Simulation summary

At the DFT (PBEsol) level, AgHV2O6 (R3, rhombohedral) shows a calculated bandgap of 1.05 eV.

According to MACE-MPA-0 (machine-learned potential), RhIrO4 (Cmmm, orthorhombic) (remark: without LO-TO splitting) has a maximum zone-center phonon frequency (no LO-TO splitting) of 631 cm-1.

At the PET-OMat-S (machine-learned potential) level, YScN2 (P-3m1, trigonal) shows a ΔEf of -1.83 eV atom⁻¹.

According to HSE06@PBE, InGaAlN3 (Imm2, orthorhombic) has a calculated bandgap of 2.34 eV.